Computed values

crystal; case; theory; effective CN of P; average length of bonds to P [Å]; effective CN of O; average length of bonds to O [Å]
P42/nmc tetragonal Hf0.5Zr0.5O2 containing 3.12% lanthanum and 3.12% phosphorus on the metal sites; fully relaxed, single Hf15Zr15LaPO64 SQS; r2SCAN+rVV10; 4.0; 1.562; 3.1; 2.106